Computed values

acetic acid adsorbed on InP(100)-(2×2), ending in P dimers with one H each, coverage 0.72 per nm², intact / RPBE-D3//r²SCAN+rVV10 (remark: not checked against measurements) / E_ads (negative for stable adsorption) -0.64 eV
hydroxylated monoclinic HfO2(-111), with 2.3 terminal OH, 2.3 bridging OH and 2.3 H2O per nm², N atom (in C8H25N4Sn; bonded to 2 C and Sn, and to Hf of the surface) of reacted Sn(NMe2)4 (turned into C8H25N4Sn (with H from the slab, on Hf and O)), coverage 0.76 per nm² / HSE06 ΔSCF on r²SCAN+rVV10 geometries (remark: not checked against measurements; other products may be lower) / N 1s BE shift vs. N bonded to 2 C and Sn in Sn(NMe2)4(g) -0.40 eV
a-InGaZnO (In:Ga:Zn = 3:1:2), O atom (neighbours Ga at 1.86 Å (which has 4 O), In at 2.09 Å (5 O), In at 2.13 Å (5 O)), defect-free, quenched sample 5, 1 eV broadening, energy scale calibrated to ZnO's measured peak / r²SCAN with a full core hole (remark: such values missed their lab check; a learned potential made the glass) / leading-edge position of the O K-edge XAS at σ_abs = 0.25 Mb 531.76 eV / intensity-weighted mean energy of the O K-edge absorption (528–548 eV) 538.50 eV / location of the 1st of 3 maxima in the O K-edge absorption cross-section 534.5 eV / O K-edge XAS peak position (peak 2 of 3) 537.6 eV / O K-edge absorption peak energy (3rd of 3 peaks) 540.2 eV
hydrogenated amorphous silicon carbide (a-SiC:H, 42 at.% H, Si40C44H60 cell), reaction Si-CH3 + H2S → Si-SH + CH4 of one molecule with one Si-CH3 bond, at one 1.86 Å bond picked as typical, with the attacked Si bonded to 4 C, and the leaving C to 3 H and 1 Si at angles of 107°, 113° and 114° to the bond / r²SCAN+rVV10 (remark: the glass is a bond-switching model) / ZPE(pre-reaction complex) − ZPE(free molecule) − ZPE(empty glass) 0.07 eV / zero-point energy correction to the energy of reaction (from the gas-phase molecule and the empty glass, with the by-product released as free gas) 0.07 eV
amorphous InGaZnO4 with 6.9 OH per nm², band of the C-C stretch of CH3 bonded to C (mixed with the skeletal bend at SiH2 bonded to N and O; bend of OH bonded to Ga and In; the 3rd highest in wavenumber of 3 such; one mode per cell) at the reacting site before the step O-H* + O-SiH2(NHtBu)* → (O)2SiH2* + tBuNH2 (earlier: SiH2(NHtBu)2 binds at O-H and loses NHtBu as tBuNH2), 1.2 nm² cell / DFT (PBEsol) (remark: one small patch, and a learned potential made the glass) / mean length of the bonds involved in the stretch 1.527 Å
single Ta adatom at an A step (with a square microfacet) of Os(0001) / r²SCAN+rVV10 / adsorption energy difference between the foot of the step and the terrace (step minus terrace, negative if the step is favored) -1.653 eV
Ag in place of one Ti atom 4.5 Å below the Ti(0001) surface / rev-vdW-DF2 (remark: this method missed its lab check on pure metals; magnetic, but relaxed without spin) / substitution energy of Ag for Ti relative to bulk Ag and bulk Ti 0.11 eV
amorphous Si3N4 terminated with 4.3 F and 4.3 NH per nm², surface Si atom (bonded to 3 N, and to O of the adsorbate; 1.7 Å below the adsorbate-free surface's top heavy atom) beside reacted O3 (split into O (on N) and O2 (on Si)), coverage 0.86 per nm² / r²SCAN ΔSCF on r²SCAN+rVV10 geometries (remark: its lab check passed, but had no case like this; one small patch, and a learned potential made the glass; the surface is metastable, as it has a lower form; other products may be lower) / Si 2p3/2 core ionization energy (relative to the vacuum level of the surface with no adsorbate, calibrated using one experimental peak) 107.12 eV / Si 2p3/2 binding energy shift relative to the substrate peak 0.11 eV / Si 2p3/2 core-level shift excluding final-state screening, relative to the same line of the substrate -0.02 eV / final-state relaxation term in BE(Si 2p3/2) − BE(substrate Si 2p3/2) 0.13 eV
clean CoSi2(111) surface with Si–Co–Si trilayer termination, surface Co atom (bonded to 7 Si, and to In of the adsorbate; 0.6 Å below the adsorbate-free surface's top heavy atom) beside intact adsorbed InMe3, coverage 0.91 per nm² / r²SCAN+rVV10 (remark: at best metastable, as a reacted form is lower) / Co-Si bond length (min) 2.25 Å / longest Co-Si bond distance 2.31 Å / distance from surface Co to the bonded In atom of the adsorbate 2.98 Å
hydroxylated m-ZrO2(001) at a bridging OH coverage of 7.5 nm⁻², N atom (in C9H24N3Zr; bonded to 2 C and Zr; one of 2 alike) of the adsorbed product of the step O-H* + Zr(NEtMe)4 → O-Zr(NEtMe)3* + HNEtMe, coverage 0.93 per nm² / HSE06 ΔSCF on r²SCAN+rVV10 geometries (remark: not checked against measurements; the product may have lower forms) / N 1s binding energy minus that of N bonded to 2 C and Zr in gas-phase Zr(NEtMe)4 -0.34 eV
second intermediate in the aqueous cleavage of the B-O bond of B(OH)2-OSi(OH)3 (a cluster model of borosilicate glass) by HF, 6 further explicit waters, etchant at 1 mol/L, associative path; at this point: adduct / ωB97M-V/SMD//B3LYP-D4 / WBI(B–O_leaving) 0.54 / IAO atomic charge at the B centre 0.95 e / intrinsic atomic orbital (IAO) charge of the departing oxygen -0.80 e / new-bond B–F Wiberg index 0.72
a-InGaZnO (In:Ga:Zn = 1:1:2), O atom (bonded to 1 In, 2 Ga and 1 Zn; 3.22 Å from the defect) at interstitial H (charge +1; as a hydroxyl; nearest metals Zn at 2.4 Å, In at 2.6 Å, In at 2.7 Å, Zn at 2.9 Å and Zn at 3.0 Å) / r2SCAN meta-GGA (remark: not checked against measurements; a learned potential made the glass; without the cell's charged background, about 0.2 eV higher per unit of positive charge; with the core hole its sign may differ) / initial-state O 1s core-level binding energy shift relative to the O average in the defect-free film 0.80 eV / initial-state chemical shift of the O 1s XPS binding energy from the same atom's defect-free value 0.03 eV
amorphous In-Ga oxide (In:Ga = 1:1), O atom (of a hydroxyl; neighbours Ga at 1.91 Å (which has 5 O), Ga at 1.99 Å (5 O); H at 0.989 Å; 0.99 Å from the defect) at interstitial H (charge -1; as a hydroxyl; nearest metals In at 2.4 Å, Ga at 2.4 Å, Ga at 2.5 Å, Ga at 2.8 Å and Ga at 3.1 Å) / r²SCAN ΔSCF (remark: a learned potential made the glass; it may ionize in a larger cell; metals trap two of the electrons, and in HSE06 such forms are almost never as stable as charge +1; without the cell's charged background, about 0.2 eV higher per unit of positive charge) / O 1s binding energy relative to the average for oxygen in the defect-free film 1.16 eV
Si vacancy with added 2 H near the interface of nitrided SiO2 on 4H-SiC(11-20), 2.2 Å into the 4H-SiC from interface 1 / TASK (remark: one site in one model; a metastable level in HSE06; the defect moves or rebonds away from this site; includes a wider rearrangement of the stack; the same calculation in HSE06 missed its lab check) / ε(+2/+1) − E_VBM, 4H-SiC 0.22 eV
HfSiO4 (I41/amd), P on Si's site next to a vacancy of Si, charge 0, spin 1/2, about C1 symmetry, nucleus: O with 1 O at 1.31 Å, part of the defect and with the most spin / HSE06 hybrid DFT / isotropic part of the ¹⁷O hyperfine tensor -59.7 MHz / ¹⁷O dipolar hyperfine coupling T (A∥ = a_iso + 2T) -117 MHz / C_Q(¹⁷O) 19.1 MHz / electric field gradient asymmetry parameter 0.55 / integrated spin magnetization in the atom's Voronoi volume 0.676 electrons / PAW-sphere s spin population of the atom 0.012 electrons
HfO2:(Al,W) in the polar Pca2₁ phase, on 6.25% and 3.12% of cation sites respectively, stress-free, one quasi-random Hf29Al2WO64 cell, single domain, axis 1 the long one and 3 along the polarization as counted from fluorite / HSE06 hybrid DFT (remark: not checked against measurements) / piezoelectric stress constant e33 -2.03 C/m² / piezoelectric stress constant e31 -3.47 C/m² / piezoelectric stress constant e32 -1.84 C/m² / piezoelectric stress constant e15 -0.70 C/m² / piezoelectric stress constant e24 0.50 C/m²
monoclinic P21/c ZrO2 co-doped with Mg (6.25%) and Nb (12.5%) on the cation sublattice, stress-free, one quasi-random Zr26Nb4Mg2O64 cell / r²SCAN+rVV10 / mean static relative permittivity at constant strain 21.0 / smallest principal static relative permittivity, strain-clamped 17.1 / intermediate principal value of the clamped static dielectric tensor 22.0 / largest principal static dielectric constant at fixed strain 24.0
α-cristobalite SiO2(101) at 4.9 Si-CH3 groups/nm², etch step (*O)3Si(CH3) + HCl(g) → (*O)2SiCl(CH3) + *OH (HCl breaking the Si-O back bond), 1.63 nm² cell / transition-state theory on rev-vdW-DF2//r²SCAN+rVV10 (remark: r2SCAN+rVV10 missed its lab check on barriers) / log10 of the forward rate per vacant site (s⁻¹) from the gas at a reactant partial pressure of 1 Torr and 25 °C -20.1 / log10 of the forward rate per vacant site (s⁻¹) from the gas at a reactant partial pressure of 1 Torr and 250 °C -10.5 / log10 of the forward rate per vacant site (s⁻¹) from the gas at a reactant partial pressure of 1 Torr and 600 °C -5.3 / log10 k (k in s⁻¹, reaction from the adsorbed state, 25 °C) -15.3 / log10 k (k in s⁻¹, reaction from the adsorbed state, 250 °C) -3.7 / log10 k (k in s⁻¹, reaction from the adsorbed state, 600 °C) 2.4
a-InGaZnO (In:Ga:Zn = 2:1:3), O atom (neighbours Zn at 1.89 Å (which has 5 O), Ga at 1.92 Å (4 O), Zn at 1.97 Å (4 O), In at 2.45 Å (6 O); 3.93 Å from the defect) at an O vacancy (charge +2; the missing O was bonded to 2 In, 1 Ga and 1 Zn; nearest metals In at 2.2 Å, Ga at 2.3 Å, In at 2.3 Å, Zn at 2.9 Å and Zn at 3.4 Å), 1 eV broadening, energy scale calibrated to ZnO's measured peak / r²SCAN with a full core hole (remark: such values missed their lab check; a learned potential made the glass; includes a lasting rearrangement of the glass) / leading-edge position of the O K-edge XAS at σ_abs = 0.25 Mb 531.69 eV / intensity-weighted mean energy of the O K-edge absorption (528–548 eV) 538.78 eV / location of the 1st of 3 maxima in the O K-edge absorption cross-section 533.1 eV / O K-edge XAS peak position (peak 2 of 3) 536.9 eV / O K-edge absorption peak energy (3rd of 3 peaks) 544.1 eV
amorphous indium zinc oxide with an atomic In:Zn ratio of 5:1, O atom (neighbours In at 2.08 Å (which has 5 O), In at 2.14 Å (5 O), In at 2.17 Å (5 O); 3.99 Å from the defect) at interstitial H (charge -1; as H on metal; nearest metals In at 1.9 Å, In at 2.0 Å, Zn at 2.7 Å, In at 2.9 Å and In at 3.5 Å) / HSE06 ΔSCF on r²SCAN geometries (remark: not checked against measurements; a learned potential made the glass; usually not the lowest form at this charge; includes a lasting rearrangement of the glass; without the cell's charged background, about 0.2 eV higher per unit of positive charge) / O 1s binding energy relative to the average for oxygen in the defect-free film -0.34 eV
monoclinic P21/c ZrO2 co-doped with La (12.5%) and W (6.25%) on the cation sublattice, stress-free, one quasi-random Zr26La4W2O64 cell / DFT (PBEsol) (remark: not checked against measurements; the monoclinic phase is strongly distorted) / short lattice constant of the pseudocubic cell 5.179 Å / intermediate pseudo-cubic cell parameter 5.215 Å / longest pseudocubic lattice constant 5.444 Å
hydroxylated bixbyite In2O3(111) surface with 3.4 bridging OH groups per nm², Mo atom (in F5Mo; bonded to 5 F, and to O of the surface) of reacted MoF6 (split into F5MoO (with O from the slab, on In) and F (on In)), coverage 0.56 per nm² / HSE06 ΔSCF on r²SCAN+rVV10 geometries (remark: its lab check passed, but had no case like this; its calibration, in a metal, may not carry over; other products may be lower; less sure, as electrons probably drifted into a level that the hole pulls down; functionals disagree widely; less sure for a transition metal in a compound) / Mo 3d5/2 core ionization energy (relative to the vacuum level of the surface with no adsorbate, calibrated using one experimental peak) 239.10 eV
freestanding (100)-oriented HfO2 thin film 6 cation layers thick, cut from the ferroelectric orthorhombic Pca2_1 phase, polar axis c, 1×2 cell, bare, doped with 1 Ce for Hf per 51 Å² cell, dopants in the outermost cation layer / one-shot HSE06 on r²SCAN+rVV10 orbitals and geometries (remark: the same calculation in r2SCAN+rVV10 missed its lab check; includes a lasting rearrangement of the host) / Ce segregation energy relative to the film center, negative when favorable -0.983 eV per Ce
transition state of the gas-phase ligand exchange Ru(acac)2(CO)2 + Al(CH3)2Cl → Ru(acac)Cl(CO)2 + Al(acac)(CH3)2, singlet path, step 2 of 2; acac: acetylacetonate / ωB97X-D3(BJ) / d(Al–O) for the bond formed by the reaction 1.89 Å / Mayer bond order of the Al–O bond formed in the reaction 0.81
a Ge dangling bond (backed by two Ge and one O) with added SH near the interface of HfO2 on Ge(001), 0.3 Å into the Ge from interface 2, the lower (001) face of Ge against HfO2 / r2SCAN meta-GGA (remark: one site in one model; shallow levels aren't counted; a lower structure may be missing; a nearby site is lower; a lower state of another sort isn't counted) / thermodynamically stable charge state across the entire band gap of Ge 0.00 e
a-InGaZnO (In:Ga:Zn = 1:3:6), O atom (bonded to 2 Ga and 1 Zn; 2.42 Å from the defect) at interstitial H (charge -1; as H on metal; nearest metals Ga at 1.6 Å, Ga at 2.0 Å, Ga at 2.9 Å, In at 3.0 Å and Zn at 3.3 Å) / r2SCAN meta-GGA (remark: not checked against measurements; a learned potential made the glass; usually not the lowest form at this charge; without the cell's charged background, about 0.2 eV higher per unit of positive charge; with the core hole its sign may differ) / initial-state O 1s core-level binding energy shift relative to the O average in the defect-free film 0.05 eV / initial-state chemical shift of the O 1s XPS binding energy from the same atom's defect-free value -0.02 eV
polar orthorhombic (Pca21) ZrO2 with N on 1.56% of the anion sites and F on 1.56% of the anion sites, stress-free, Zr32O62NF cell, uniform polarization reversal with oxygen crossing the cation planes, through Pbcm / DFT (PBEsol) (remark: not checked against measurements) / polarization switching barrier 134.0 meV per formula unit / energy offset of the reversed-polarization state from the starting state, without dopant migration 2.9 meV per formula unit / P_s = ΔP/2 along the c axis 65.6 μC cm⁻²
α-quartz germanium dioxide (P3121, no. 152), complex formed by a vacancy on the Ge sublattice and a vacancy on the O sublattice (VGe–VO), charge +1, spin 1/2, about C1 symmetry, nucleus: O with 2 Ge at 1.74 to 1.75 Å, 2.87 Å from the atom with the most spin / DD-PBE0 on HSE06 geometries / isotropic part of the ¹⁷O hyperfine tensor -10.9 MHz / ¹⁷O dipolar hyperfine coupling T (A∥ = a_iso + 2T) -2.39 MHz / C_Q(¹⁷O) -7.62 MHz / integrated spin magnetization in the atom's Voronoi volume 0.013 electrons
zinc-blende SiGe, complex formed by B at the Si position and a vacancy on the Si sublattice (BSi–VSi), an ordered alloy, net spin 2 μB at charge -1 and 1 μB at charge -2 / HISS (remark: the spin is unsure; the pair isn't bound at some charges) / mass-weighted displacement ΔQ between charge states -1 and -2 3.04 amu^½ Å / maximum displacement of any atom between the q = -1 and q = -2 geometries 0.20 Å
bare TiN(100), etch step CF4(g) → CF3 (on 2 Ti) + F (on 1 Ti) (CF4 breaking its C-F bond), 1.16 nm² cell / transition-state theory on r²SCAN+rVV10 (remark: not checked against measurements) / base-10 logarithm of the forward rate per unoccupied site in s⁻¹, from the gas at 1 Torr, 25 °C -7.1 / base-10 logarithm of the forward rate per unoccupied site in s⁻¹, from the gas at 1 Torr, 250 °C -2.6 / base-10 logarithm of the forward rate per unoccupied site in s⁻¹, from the gas at 1 Torr, 600 °C 0.0 / log10 of the surface reaction rate constant in s⁻¹ at 25 °C, from the adsorbed state -1.6 / log10 of the surface reaction rate constant in s⁻¹ at 250 °C, from the adsorbed state 4.7 / log10 of the surface reaction rate constant in s⁻¹ at 600 °C, from the adsorbed state 8.1
aqueous cleavage of the Si-O bond of Si(OH)3-OGe(OH)3 (a cluster model of SiGe's oxide) by HF2⁻ with NH4⁺, 3 further explicit waters, etchant at 1 mol/L, its parts already together, associative path / PBE0-D3(BJ)/SMD//B3LYP-D4 (remark: this method missed its lab check) / reactant-complex free energy at 25 °C, referenced to the free reactants -5.6 kJ mol⁻¹ / Gibbs free energy of the first transition state (Si-F bond formation) relative to the separated reactants at 25 °C 42.6 kJ mol⁻¹ / Gibbs energy change from the separated reactants to the first intermediate (adduct) at 25 °C 24.1 kJ mol⁻¹ / second-intermediate free energy referenced to the free reactants (adduct, 25 °C) 30.5 kJ mol⁻¹ / G_rel of the product complex (25 °C, reference: infinitely separated reactants) -5.7 kJ mol⁻¹
bare Rh(111) surface, N atom (in CH3N; bonded to C, and to 3 Rh of the surface) of the adsorbed product of the step NMe2* → NMe* + CH3* (earlier: NMe2 is adsorbed alone), coverage 1.01 per nm² / r²SCAN+rVV10 (remark: the product may have lower forms) / d(N–C) 1.45 Å / bond length between adsorbate N and surface Rh 1.97 Å / height h above the top non-H atom of the adsorbate-free slab 1.3 Å